amorphous InGaZnO₄, O atom (bonded to 3 In; to 3 In and 1 Zn without the defect; 3.89 Å from the defect) at interstitial H (charge -1; as a hydroxyl; nearest metals Zn at 2.4 Å, Zn at 2.5 Å, Ga at 2.5 Å, Ga at 2.5 Å and In at 2.8 Å)
functional: HSE06 on r2SCAN geometries
remark: such values missed their lab check; a learned potential made the glass; metals trap two of the electrons, and in HSE06 such forms are almost never as stable as charge +1
nuclear quadrupole coupling constant C_Q of ¹⁷O: 4.36 MHz